[DFT (r2SCAN)] SiC (P63mc), C on Si's site at the C core of the basal 90° Shockley partial, 4H polytype, Burgers vector 1/3⟨1-100⟩, line along ⟨11-20⟩, glide plane (0001), core structure: glide set, with the double-period reconstruction, one defect per 12.3 Å of line: d_NN(C) at the dislocation core, q = 0 = 1.60 Å, q_Löwdin(C) at the dislocation core, defect charge q = 0 = 0.10 e, separation between the most favourable binding site and the centre of the dislocation core in charge state 0 = 3.2 Å, percentage excess in Voronoi volume, in the pristine core, at its preferred site in charge state 0 = -5.8 %